[MS2] WIrTiAl (space group F-43m), in the NbIrTiAl lattice: density of states within about 0.2 eV of the Fermi level = 0.908 states/eV per atom, mean Fermi velocity = 3.189 10⁵ m/s, spin polarisation near the Fermi level = -18.22 %, largest spin moment on one atom = 1.010 μB